Simulation summary

We ran vdW-DF2 on Cu2ZnSnS4 [I-4] (-3.6% uniaxial strain along [110], other dimensions held) and found that its energy relative to the unstrained cell is 8.741 meV/atom and its uniaxial stress, positive in tension is -3.501 GPa.
We ran LAK on Pb₂SeS₃ [Pmc2₁] and found that its median energy of the optical transitions is 4.203 eV.
We ran GGA-PBEsol on WMoIr2Co4 [Amm2] (remark: without LO-TO splitting) and found that its highest zone-center phonon is 274 cm-1.
When Mo₄Ag₃O₁₂ [Im-3] is calculated with PBEsol+DMFT, the largest lasting moment of a d shell in the paramagnet is 0.119 μB, the largest instantaneous moment of a d shell is 1.605 μB and the mass enhancement of the quasiparticles is 1.145.
We ran GGA-PBEsol on full-Heusler ZrCo₂Ga (ε_biax = +2% in the (001) plane, all other strains zero) and found that its density of states within about 0.2 eV of the Fermi level is 0.468 states/eV per atom, its mean Fermi velocity is 3.018 10⁵ m/s, its spin polarisation near the Fermi level is 69.19 %, its largest spin moment on one atom is 0.583 μB, its magnetocrystalline anisotropy (positive for an easy axis) is 0.002 meV/atom and its magnetocrystalline anisotropy per volume (positive for an easy axis) is 0.025 MJ/m³.
We ran r²SCAN on AlGeSb [P-3m1] (at the lattice parameters of GaGeSb) and found that its density of states within about 0.2 eV of the Fermi level is 0.057 states/eV per atom.
We ran r²SCAN on CoVO₄ [Cmmm] and found that its volume is 9.1 Å³/atom.
When ZrVCu₂Ga₄ [P4mm] is calculated with r²SCAN, the formation energy is -0.23 eV/atom.
Measurements on SnTe (phase not stated) at ambient pressure find a band gap of 0.3 eV (4.2 K, direct, band order inverted at L). We ran HSEsol on B2 tin(II) telluride (under an applied pressure of 4 GPa) and found that its calculated band gap is 0.00 eV.
We ran optB88-vdW on Y₂Zr₂BiSb [Cmcm] (remark: doubtful: it includes the strain energy of another functional's geometry) and found that its formation energy is -0.71 eV/atom.
When BiAsSe₃ [R3m] is calculated with rVV10 (remark: without LO-TO splitting), the highest zone-center phonon is 199 cm-1.
When La₃SnN₂ [I4/mmm] is calculated with PET-OMAD-S (machine-learned potential), the volume is 24.2 Å³/atom.
When Ti8CdCu3 [C2/m] (-1.2% uniaxial strain along [001]) is calculated with r²SCAN, the lattice constant a is 8.412 Å, the lattice constant b is 8.402 Å, the lattice constant c is 5.810 Å, the density is 5.940 g/cm³, the mean distance to the nearest neighbour is 2.720 Å and the shortest distance from Ti to its first shell of neighbours is 2.679 Å.
When Cu₄Al [P2₁3] (+1% equibiaxial strain in (110)) is calculated with EAM (force field), the energy relative to the unstrained cell is 0.671 meV/atom and the mean in-plane stress, positive in tension is 0.810 GPa.
We ran r²SCAN on UPd₂Ga₂ [I4/mmm] (remark: doubtful) and found that its highest zone-centre vibration of the computed cell is 219.9 cm⁻¹.
We ran GGA-PBEsol on SrCaPd₂Al₄Si₂ [C2] (ε_biax = +2.4% in the (100) plane, all other strains zero) and found that its density of states within about 0.2 eV of the Fermi level is 0.297 states/eV per atom, its energy relative to the unstrained cell is 13.26 meV/atom and its mean in-plane stress, positive in tension is 4.437 GPa.